Simulation summary

ScOs2 [P63/mmc] was studied in r2SCAN+D4, where its ΔH_f equals -0.42 eV atom⁻¹.
LiSrBO3 [P21/c] was studied in r2SCANh, where its ΔH_f equals -2.87 eV atom⁻¹.
Within DFT (LDA), monoclinic sodium aluminum fluoride is found to have a ΔH_f of -3.35 eV atom⁻¹. Experiment gives Na3AlF6 (P21/c) a formation enthalpy of -3297 kJ/mol (cryolite, monoclinic, 298 K).
Within revPBE+D3, antifluorite potassium sulphide is found to have a ΔH_f of -1.17 eV atom⁻¹. In the lab, it shows a formation enthalpy of -376 kJ/mol (298 K).